Calculated properties

Ge3Te4 (R-3m) was studied in r2SCAN+rVV10, where its V/N equals 27.2 Å³ per atom.
Within DFT-r2SCAN, cubic ZrW2O8 (P213) is found to have a hole self-trapping energy of 1.04 eV and an energy of the self-trapped hole level above the valence band maximum of 2.63 eV.
Within DFT-r2SCAN, A15 Mo3Pt (Pm-3n) is found to have a formation energy per atom of -0.11 eV/atom.
The (11-3) surface plane of Pb2Te3 (C2/c) was studied in r2SCAN+rVV10, where its surface energy equals 0.40 J m⁻².
Within DFT-r2SCAN, Cu at infinite dilution in Ti4VC2N3 (R-3m) is found to have a dissolution energy of copper of 2.49 eV, a Cu dissolution enthalpy under solute-saturated conditions of 2.49 eV, a V(cell with one Cu solute) − V(pristine cell) of 0.3 Å^3 and a change in heat of solution ΔH_sol on going from the elemental reference to saturation of 0.00 eV.
Within r2SCAN+rVV10, KLiAgSbSe4 (I-4) is found to have a V/N of 27.3 Å³ per atom.
Sc2O2Te (P21/m) was studied in DD-r2SCANH with spin-orbit coupling, where its Eg^dir − Eg (DD-r2SCANH) equals 0.58 eV.
The (110) surface plane of ordered Hg0.25Cd0.75Te (P-43m) was studied in r2SCAN+rVV10, where its surface energy equals 0.34 J m⁻².